Simulation summary

bare Si(111), with adatoms and rest atoms (2×2), one impact of a neutral 25 eV Ar atom, incident along the normal, on a line that passes 1.28 Å from Si 1.3 Å below the top and 1.35 Å from Si 1.8 Å below the top, slab at 0 K by r2SCAN molecular dynamics (remark: not checked against measurements; not converged with the k-mesh; one trajectory, not a mean) → number of the slab's original bonds that stay broken between surviving atoms after relaxing 8, number of new slab bonds among the atoms that stay, after relaxing 9
(100) face of Si0.5Ge0.5 with a dimer reconstruction of 2×1 periodicity and one chemisorbed chlorine per dimer atom, one impact of a neutral 25 eV Kr atom, incident along the normal, on a line that passes 0.53 Å from Cl 2.0 Å above the top and 1.22 Å from Ge at the top, slab at 0 K by PBEsol molecular dynamics (remark: not checked against measurements; one trajectory, not a mean) → number of the slab's original bonds that stay broken between surviving atoms after relaxing 6, number of new slab bonds among the atoms that stay, after relaxing 11
α-cristobalite SiO2(101) with 4.9 single silanols per nm², after adding 2.5 HCl per nm², one impact of a neutral 25 eV Ar atom, incident along the normal, on a line that passes 1.64 Å from O 0.3 Å below the top and 1.97 Å from H at the top, slab at 0 K by r2SCAN molecular dynamics (remark: not checked against measurements; a longer run might end differently; one trajectory, not a mean) → number of the slab's original bonds that stay broken between surviving atoms after relaxing 1, number of new slab bonds among the atoms that stay, after relaxing 2
fluorinated monoclinic HfO2(-111), with 18.3 F per nm², after adding 3.1 HF per nm², one impact of a neutral 25 eV Ar atom, incident along the normal, aimed at a point 0.1 Å from the highest Hf atom, on a line that passes 0.82 Å from F 1.7 Å above the top and 0.10 Å from Hf at the top, slab at 0 K by r2SCAN molecular dynamics (remark: not checked against measurements; a longer run might end differently; one trajectory, not a mean) → number of the slab's original bonds that stay broken between surviving atoms after relaxing 3, number of new slab bonds among the atoms that stay, after relaxing 2
p(2×1)-O/Mo(110) with O at 0.5 ML in 3-fold hollow sites, one impact of a neutral 25 eV Xe atom, incident along the normal, on a line that passes 0.97 Å from Mo 0.1 Å below the top and 1.70 Å from Mo at the top, slab at 0 K by RPBE molecular dynamics (remark: not checked against measurements; one trajectory, not a mean) → number of the slab's original bonds that stay broken between surviving atoms after relaxing 1, number of new slab bonds among the atoms that stay, after relaxing 1